DFT results

[r2SCAN+rVV10] short-circuited HfN(111)/HfO2(001)/HfN(111) capacitor with a polar Pca2_1 film and Hf-terminated electrodes, film of 8 cation layers, rocksalt HfN strained to the film lattice, monodomain with sharp interfaces, P relative to cubic fluorite, layers numbered from one interface to the other in the direction of P (remark: not checked against measurements; the electrode is strained by up to 5.8%): mean cation Bader charge in cation plane 7 = 2.65 e, mean cation Bader charge in cation plane 8 = 2.01 e
[r2SCAN+rVV10] a shorted capacitor of polar (Pca21) HfO2 (001) between Mo(110) electrodes, 8 cation planes thick, bcc Mo strained to fit the film, abrupt single-domain model, polarization counted from cubic fluorite, polarized from bottom to top, with one O moved from the film's outermost layer into the electrode at the top interface, one per 79 Å², neutral cell, planes counted from the interface that the polarization points away from (remark: not checked against measurements): mean cation Bader charge in cation plane 7 = 2.65 e, mean cation Bader charge in cation plane 8 = 2.19 e
[r2SCAN+rVV10] a shorted capacitor of polar (Pca21) HfO2 (001) between Ru(0001) electrodes, 8 cation planes thick, hcp Ru strained to fit the film, abrupt single-domain model, polarization counted from cubic fluorite, polarized from bottom to top, with one O moved from the film's outermost layer into the electrode at the top interface, one per 79 Å², neutral cell, planes counted from the interface that the polarization points away from (remark: not checked against measurements; the electrode is strained by up to 6.4%): mean cation Bader charge in cation plane 7 = 2.65 e, mean cation Bader charge in cation plane 8 = 2.35 e